{"formula": "the reaction dmbd* → CH3C(CH)C(CH2)CH3* + H* on Ru(10-11)", "case": "dmbd: 2,3-dimethylbutadiene", "xc": "rev-vdW-DF2", "breaking C-H bond distance at the TS [Å]": 1.57, "magnitude of the imaginary frequency at the transition state in the rigid-slab approximation [1/cm]": 917, "net Bader charge of the adsorbate at the transition state [e]": -0.65, "zero-point energy correction to the forward activation energy [eV]": -0.20}
{"formula": "dissociative electron attachment to gas-phase Pt(OAc) giving OAc⁻ and Pt", "xc": "ωB97M-V//ωB97X-D3(BJ)", "remark": "not checked against measurements; a ground state's spin is unsure", "thermochemical threshold Eth(0 K) [eV]": -0.16}
{"formula": "complexation equilibrium [Pb(H₂O)₆]²⁺ + SO₄²⁻ ⇌ [Pb(SO₄)(H₂O)₃] + 3 H₂O in water", "case": "ligand, in any protonation state: sulfate", "xc": "ωB97M-V/SMD//B3LYP-D4 with 12 explicit outer waters", "remark": "this method missed its lab check; the method's mean absolute error on like measurements is 1.8 log units", "log K for binding at 25 °C": 3.0, "ΔG°_rxn(25 °C) [kJ mol⁻¹]": -17.3}
{"formula": "amorphous SiO₂ surface bearing 4.1 OH groups per nm²", "case": "MoOCl4 adsorbed on a full inhibitor layer of trimethoxy(propyl)silane (bound by Si(nPr)(OMe)3 + H* → SiC5H13O2* + CH4O; 2.8 per nm²), 1.45 nm² cell", "xc": "rev-vdW-DF2//r2SCAN+rVV10", "remark": "not checked against measurements; one patch of a glass that a learned potential made; the slab has a lower form", "molecular E_ads, negative for exothermic adsorption [eV]": -0.48}
{"formula": "AlH₃F_ad → AlH₂F_ad + H_ad on Al-terminated γ-TiAl (110)", "xc": "harmonic transition-state theory on optB88-vdW//rev-vdW-DF2", "remark": "the same calculation in rev-vdW-DF2 missed its lab check on barriers; a bond is so stretched that an adsorbate may be little more than its pieces", "log10 of the forward rate coefficient in s⁻¹ at 200 °C": 10.5, "log10 of the forward rate coefficient in s⁻¹ at 300 °C": 10.9, "log10 of the forward rate coefficient in s⁻¹ at 400 °C": 11.3, "log10 of the site-normalized backward rate constant in s⁻¹ at unit coverages, 300 °C": 9.9}
{"formula": "CH₃C(CH₃)O adspecies on the Al termination of Al₃Ti(110)", "xc": "detailed balance with unit sticking on optB88-vdW//rev-vdW-DF2", "remark": "the same calculation in rev-vdW-DF2 missed its lab check on binding energies", "log10(kd/s⁻¹) for desorption at 200 °C": 4.9, "log10(kd/s⁻¹) for desorption at 300 °C": 7.3, "log10(kd/s⁻¹) for desorption at 400 °C": 8.9}
{"formula": "H/Si(001)-(2×1)", "case": "band of the scissor of SiH2 bonded to two Si (one mode per cell) at the reacting site before the step H* + H* → H2(g) (with both atoms from the first of two neighbouring top atoms that aren't dimerised (SiH-H and GeH-H); each site atom also has an outer H), 2.4 nm² cell", "xc": "PBEsol", "remark": "not checked against measurements", "IR intensity per cell from the dynamic dipole normal to the surface [km/mol]": 12}
{"formula": "beta-gallia", "sg": "C2/m", "case": "C-on-O substitution (C_O), on the O site with 3 Ga neighbours at a mean 1.87 Å, net spin 1 μB at charge +5 and 0 μB at charge +4", "xc": "HISS", "remark": "it has rearranged away from the named sites; the same atoms are lower as another defect; an unsure charge correction; such values missed their lab check", "classical (Franck-Condon) emission energy for radiative electron capture at charge +5 [eV]": 1.67}
{"formula": "H-saturated 4H-SiC(0001)", "case": "reaction SiH4(g) + H* → SiH3* + H2(g) (exchange with a surface group; the molecule's Si atom gives one of its own H atoms to the leaving group, and takes the surface's) at a surface Si atom, 0.98 nm² cell", "xc": "ωB97M-V//r2SCAN+rVV10", "remark": "not checked against measurements", "ΔE_ads before reaction (negative if bound) [eV]": -0.17, "reaction energy with both reactants and products at infinite separation [eV]": 1.85, "reaction energy to the adsorbed product state, referenced to the separated reactants, before desorption [eV]": 1.80, "ΔE_des of the gaseous product [eV]": 0.05}
{"formula": "zinc-blende Ge₀.₅Si₀.₅", "case": "Ni-on-Ge substitution (Ni_Ge), ordered model, neutral", "xc": "r²SCAN", "remark": "rough, as its electronic state depends on the k-points", "off-center displacement of Ni [Å]": 0.17}
{"formula": "beta-trisilicon tetranitride", "case": "H interstitial complexed with a C-on-Si substitution (Hᵢ–C_Si), net spin 1 μB at charge 0 and 0 μB at charge -1, in a metastable form at charge -1", "xc": "DD-r2SCAN", "remark": "one charge is never the lowest (negative U); it has rearranged away from the named sites; such values missed their lab check", "classical (Franck-Condon) emission energy for radiative electron capture at charge 0 [eV]": 1.03, "vertical photoionization energy for electron emission from charge state -1 [eV]": 3.97, "vertical transition energy for radiative hole capture, initial charge state -1 [eV]": 2.99, "vertical absorption energy for exciting a valence band electron to the defect at charge 0 [eV]": 5.92}
{"formula": "amorphous Al₂O₃ surface bearing 7.2 OH groups per nm²", "case": "reaction MoCl5 → MoCl4* + Cl* at a full inhibitor layer of bis(dimethylamino)dimethylsilane (bound by SiMe2(NMe2)2 + H* → SiC4H12N* + C2H7N; 1.8 per nm²), less one molecule per cell,, 1.11 nm² cell, gas at 10 Pa", "xc": "transition-state theory on r2SCAN+rVV10", "remark": "not checked against measurements; one patch of a glass that a learned potential made; the product can fall back, so it assumes a further step that takes 1 s; the slab has a lower form; with estimated vibrations", "log10(r_net / s⁻¹) per site at 250 °C, competing reactions neglected": -3.4, "log10(r_net / s⁻¹) per site at 400 °C, competing reactions neglected": -3.6, "log10(r_net / s⁻¹) per site at 550 °C, competing reactions neglected": -5.4}
{"formula": "I⁻ coordination to the [Ag(H₂O)₅]⁺ cation in water, giving neutral [AgI(H₂O)] with loss of 4 H₂O", "xc": "DLPNO-CCSD(T)/CBS//B3LYP-D4 plus ωB97M-V/SMD solvation with no outer waters", "remark": "the same calculation in ωB97M-V/SMD missed its lab check; the method's mean absolute error on like measurements is 9.5 log units; a structure keeps a stray imaginary mode", "log K for binding at 25 °C": 17.2}
{"formula": "the reaction Ir(CH2CHCHCH2)Cp(g) + 3 CH3OH(g) → Ir(s) + 9/2 C2H2(g) + 3 CO(g) + 7 H2(g)", "xc": "optB88-vdW//rev-vdW-DF2", "remark": "this method missed its lab check, putting depositions too far uphill", "ZPE-uncorrected reaction energy (electronic energies only) [eV]": 12.98, "ΔG at 200 °C with each gas at 1 bar [eV]": 4.06, "ΔG at 300 °C with each gas at 1 bar [eV]": 2.59, "ΔG at 400 °C with each gas at 1 bar [eV]": 1.10}
{"formula": "gaseous NbBr⁻", "case": "sextet, anion of: niobium monobromide", "xc": "ωB97X-D3(BJ)", "remark": "a ground state's spin is unsure", "Hirshfeld charge of the niobium atom [e]": -0.51, "Hirshfeld charge of the bromine atom [e]": -0.49, "net Hirshfeld spin population at the Nb site": 4.88, "net Hirshfeld spin population at the Br site": 0.12}
{"formula": "MoO₂Cl + H⁻ channel of DEA to gaseous MoO₂HCl", "xc": "CCSD(T)//ωB97X-D3(BJ)", "remark": "not checked against measurements; some of this molecule's thresholds have a large triples correction", "thermochemical threshold Eth(0 K) [eV]": 2.26}
{"formula": "bare W(110) surface", "case": "Cl atom (bonded to 3 W of the surface; one of 4 alike) of the adsorbed product of the step MoCl3* → MoCl2* + Cl* (earlier: MoCl5 dissociates at its bond to Cl, then the fragment gives Cl to the face), coverage 0.88 per nm²", "xc": "PBEsol ΔSCF on r2SCAN+rVV10 geometries", "remark": "not checked against measurements; one Cl had left the Mo atom beforehand, which the equation doesn't show; the product may have lower forms", "Cl 2p3/2 core-electron binding energy shift (ΔCEBE) relative to Cl bound to H in an isolated HCl molecule once the adsorbate-free substrate's work function is added [eV]": -2.95}
{"formula": "additional N atom in a-Ta₄N₅", "case": "mean over cells, without zero-point energy", "xc": "r²SCAN", "remark": "not checked against measurements; the glass itself settled at a site, which makes this unsure; a most stable site has a host atom moved to another place, and a lower one may have been missed; an unconverged hop may be higher; exchange with the host's own atoms wasn't searched, and may be easier; for H in metallic glasses such barriers are mostly above the measured ones; a learned potential made the glass", "Ea,diff [eV]": 3.82}
{"formula": "Y-doped wurtzite Al₀.₆₇Sc₀.₃₃N with Y on 16.7% of cation sites", "case": "stress-free, one quasi-random Al24Sc16Y8N48 cell, uniform polarization reversal through the layered hexagonal structure", "xc": "r2SCAN+rVV10", "half the switched polarization along c [μC/cm2]": 89.5, "mean anion displacement relative to the cations [Å]": 0.915, "path-averaged dynamical charge of the anion [e]": -3.07}
{"formula": "monoclinic HfO2", "sg": "P21/c", "case": "C on O's site, charge +4, on the O site with 3 Hf at 2.04 to 2.14 Å, atom: C with 2 O at 1.31 to 1.33 Å and 2 Hf at 2.38 to 2.62 Å, part of the defect", "xc": "r²SCAN", "ground-state q_Bader(C) [e]": 1.15}
{"formula": "pristine TiN(100)", "case": "reaction [C6H6N]* + Ru(EtCp)2 → EtCp* + [C6H6N]Ru(EtCp)* (Ru(EtCp)2 = bis(ethylcyclopentadienyl)ruthenium) at a full inhibitor layer of aniline (bound by aniline → C6H6N* + ½ H2; 4.5 per nm²), less one molecule per cell,, 1.78 nm² cell, gas at 10 Pa", "xc": "transition-state theory on optB88-vdW//r2SCAN+rVV10", "remark": "not checked against measurements; a lower path may exist; from a constrained structure, not a true saddle; its electronic state is in doubt; the final products' energy is unknown; with estimated vibrations", "log10(r_net / s⁻¹) per site at 150 °C, competing reactions neglected": -47.6, "log10(r_net / s⁻¹) per site at 250 °C, competing reactions neglected": -38.7, "log10(r_net / s⁻¹) per site at 350 °C, competing reactions neglected": -32.6}
{"formula": "H₂SO₄ + Si(OH)(NHSiH₃)₃ reaction leading to SiH₃(NH₂) + Si(OH)(NHSiH₃)₂(OS(O)₂(OH)) in an aqueous medium", "case": "undissociated molecules at 1 mol/L in pure water, no explicit solvent", "xc": "PBE0-D3(BJ)/SMD//B3LYP-D4", "remark": "checked against only a few measurements", "ΔG at 25 °C [kJ mol⁻¹]": -52.9}
{"formula": "amorphous In-Ga-Zn-O (In:Ga:Zn = 1:1:2)", "case": "Ga atom (bonded to 4 O at 1.86 to 1.94 Å), defect-free, quenched sample 3", "xc": "HSE06 on r2SCAN geometries", "remark": "such values missed their lab check; a learned potential made the glass", "C_Q(⁷¹Ga) [MHz]": -16.2}
{"formula": "β-ZrF4(100)", "case": "reaction Zr* + F* + Sn(acac)2(g) → Zr(acac)* + SnF(acac)(g) at a top Zr atom (originally bonded to 6 F), 1.54 nm² cell", "xc": "HSE06-D3(BJ)//r2SCAN+rVV10", "remark": "not checked against measurements", "energy change on ligand uptake [eV]": -1.32}
{"formula": "gas-phase reaction AsF3 + NH3 → AsF2(NH2) + HF", "xc": "r2SCAN-D4//PBE0-D3(BJ)", "remark": "not checked against measurements", "reaction enthalpy at 298 K [kJ mol⁻¹]": 48.9}
{"formula": "C₇H₇N₂⁺(aq)", "case": "singlet, protonated at ring N ×2; ligand, in any protonation state: benzimidazole", "xc": "ωB97M-V/SMD//B3LYP-D4 with no outer waters", "energy of the highest occupied molecular orbital [eV]": -9.436, "LUMO energy (may be a diffuse state) [eV]": 0.563, "solvation free energy (continuum model) [kJ mol⁻¹]": -250.8, "molecular dipole moment referenced to the center of mass [D]": 7.61}
{"formula": "amorphous In-Ga-Zn-O (In:Ga:Zn = 3:1:1)", "case": "O atom (of a hydroxyl; neighbours Zn at 1.97 Å (which has 4 O), Ga at 2.07 Å (5 O), Ga at 2.11 Å (5 O); H at 0.978 Å; 0.98 Å from the defect) at an O vacancy holding two H (charge +2; as one H on metal and a hydroxyl; the missing O was bonded to 1 In and 3 Zn; nearest metals In at 2.0 Å, Zn at 2.1 Å, Zn at 2.3 Å, Zn at 2.8 Å and Zn at 3.1 Å)", "xc": "HSE06 on r2SCAN geometries", "remark": "such values missed their lab check; a learned potential made the glass", "electric quadrupole coupling constant C_Q of the O-17 nucleus [MHz]": -6.00, "electric-field-gradient (EFG) asymmetry η": 0.45}
{"formula": "reaction Al(Me-amd)I2* → Al(Me-amd)I* + I* on Al-terminated θ-CuAl2(001)", "case": "Me-amd: N,N'-dimethylacetamidinate", "xc": "harmonic transition-state theory on optB88-vdW//rev-vdW-DF2", "remark": "the same calculation in rev-vdW-DF2 missed its lab check on barriers", "log10 of the forward rate coefficient in s⁻¹ at 200 °C": 11.6, "log10 of the forward rate coefficient in s⁻¹ at 300 °C": 11.8, "log10 of the forward rate coefficient in s⁻¹ at 400 °C": 11.9, "log10 of the site-normalized backward rate constant in s⁻¹ at unit coverages, 300 °C": 10.3, "base-10 logarithm of the reactive sticking coefficient at 300 °C": 0.0}
{"formula": "the reaction 2 Ni(tmeda)Cl2(g) + 8/7 SiH3CH3(g) → Ni2Si(s) + 2 tmeda(g) + 1/7 SiCl4(g) + 8/7 CH3(g) + 24/7 HCl(g)", "case": "tmeda: tetramethylethylenediamine", "xc": "ωB97M-V with measured sublimation enthalpies and rev-vdW-DF2's formation energy of the solid", "remark": "this method missed its lab check", "enthalpy of reaction at 298 K [eV]": 2.51}
{"formula": "isolated Rb⁰–Ir⁰ atom pair", "case": "lowest electronic state found, relative to the separate atoms", "xc": "scalar-relativistic LDA", "remark": "not checked against measurements; lacks spin-orbit coupling, which matters here", "interaction potential at an internuclear distance of 1.8 Å [eV]": 1.859, "interaction potential at an internuclear distance of 2 Å [eV]": -0.907, "interaction potential at an internuclear distance of 2.2 Å [eV]": -1.971, "interaction potential at an internuclear distance of 2.4 Å [eV]": -2.417}
{"formula": "Σ55 (756)[11-2] symmetric tilt grain boundary in bcc Nb", "xc": "PBEsol", "remark": "not checked against measurements; the work of separation may be too high", "work of separation [J m⁻²]": 4.00}
{"formula": "acetic acid adsorbed on Ge(100)-(2×1), with one H on each dimer atom", "case": "coverage 0.78 per nm², intact", "xc": "r2SCAN+rVV10", "slab deformation energy [eV]": 0.01, "ΔE_def of the adsorbate [eV]": 0.01, "interaction energy of the deformed adsorbate and surface [eV]": -0.40, "nonlocal dispersion component of E_ads [eV]": -0.22}